With DFT-LDA, we obtain for AsCdHgI [R3m] a volume of 31.8 Å³/atom.

With DFT (PBEsol), we obtain for Al3GaSbAs3 [R3m] an empirically predicted hardness H_V of 5.554 GPa, a v_L (polycrystal) of 5.211 km/s, a v_t (polycrystal) of 2.947 km/s and a Debye temperature derived from elastic moduli of 336.6 K.

Calculations on a neutral missing Te atom (V_Te) in alpha-GeTe [R3m] (32-atom cell, Te-rich) with DFT (r2SCAN) yield an energy of formation of 2.39 eV.

Calculations on AsB2In2P3 [Pm] with MACE-MPA-0+D3(BJ) (machine-learned potential) yield a VRH shear modulus G of 24.62 GPa, a Hill-averaged Young's modulus of 66.75 GPa, a Poisson's ratio (Voigt–Reuss–Hill average) of 0.356 and an empirically predicted hardness H_V of 3.717 GPa.